When the gas-phase reaction PhEt → cyclo[C(CH2)CHCHCHCHCH] + CH3 (PhEt: ethylbenzene) is calculated with rev-vdW-DF2//PBE0-D3(BJ), the molar reaction enthalpy at 298 K is 313.4 kJ mol⁻¹.